DFT results

According to r2SCAN+rVV10, CsScCl2F2 [P4/mmm, no. 123] has an in-plane electron effective mass m*_ab of 1.9 m0 and an electron effective mass m_e* along the c direction of 37 m0.
At the r2SCAN+U level, BaMgNiF6 [P-31c] shows a magnetic moment per atom of 0.22 Bohr magnetons per atom.